DFT results

Task: estimate the HSE06 result for La4As2TeS(110) (space group No. 74) (6.1-Å-thick slab) (remark: doubtful: it includes the strain energy of another functional's geometry).
Answer: surface formation energy 0.55 J/m^2